Al adatom on Mo(111) was studied in RPBE//rev-vdW-DF2 (remark: the same calculation in rev-vdW-DF2 missed its lab check), where its formation energy relative to the Al bulk phase equals -1.26 eV.
Within optB88-vdW//rev-vdW-DF2, BCl2 on the (111) surface of rhodium (remark: the same calculation in rev-vdW-DF2 missed its lab check) is found to have an energy of formation from HCl(g), BH3(g) and H2(g) of -3.21 eV.
an interstitial O2 molecule in amorphous InGaZnO4 of low density (4.75 g/cm³) (at a site beside a void where it rests at charge 0 as a triplet O2 molecule, with O bonded to no metal, and O bonded to no metal, Fermi level at the conduction band minimum, against O2 gas) was studied in HSE06 (relaxed in HSE06) (remark: a learned potential made the glass; not checked against measurements, and a related check on crystals missed; without dispersion; one site in one model), where its formation energy at charge -1 equals -0.47 eV and its formation energy at charge -2 equals -0.65 eV.
Within RPBE//rev-vdW-DF2, CCHCH(O)CHCHC on the (10-15) surface of ruthenium (remark: the same calculation in rev-vdW-DF2 missed its lab check) is found to have an energy of formation from CH4(g), H2O(g) and H2(g) of 8.28 eV.